Cl diffusion along the coincidence interface of Ir(111) with two sheets of graphene, near-coincidence match of 13:16 surface cells, in-plane rotation 13.9°, misfit accommodated by straining graphene -0.5% and -0.5%
functional: RPBE+D4
remark: the same calculation in r2SCAN missed its lab check; an idealized interface
energy of the substitutional Cl above the most stable state of Cl there: 0.74 eV

Cl diffusion along the coherent interface of Ir(111) with Ru(0001), 1:1 surface unit cells, twist angle 0°, in-plane strain in Ru of 0.5% and 0.5%
functional: RPBE
remark: the same calculation in r2SCAN missed its lab check; an idealized interface
energy of the substitutional Cl above the most stable state of Cl there: 0.00 eV
energy of the pair of substitutional Cl and a vacancy on Ir sites above the most stable state of Cl there: 0.40 eV